First-principles data

1. Cu(111) (clean surface), inhibitor layer of 3-hexyne (bound by hexyne → C6H9* + ½ H2), 1.48 nm² cell, 0.7 molecules per nm²: r2SCAN+rVV10 mean length of the C-Cu bonds to the surface 2.14 Å, mean Bader charge of a molecule's largest adsorbed fragment -0.51 e, change in the cell's dipole moment from the uninhibited surface (positive if its positive end points outward) 0.58 e Å